Computed values

PET-OMAD-S+D3(BJ) (machine-learned potential) gives CdSn₂I₆ (C2/m, No. 12) a bulk modulus of 20 GPa.

GGA-PBEsol predicts that YFe₄As₂ (P4₂/mnm, No. 136) has a bulk modulus of 178 GPa.

PET-OMat-S+D3(BJ) (machine-learned potential) gives Ba3ZnNi2O6 (C2) a bulk modulus of 84 GPa.

GFN1-xTB (tight binding) predicts that tungsten sulfoselenide (Cm, No. 8) (remark: doubtful: it relaxed to a cell whose proportions differ from the given one's by over 8%) has a bulk modulus of 59 GPa.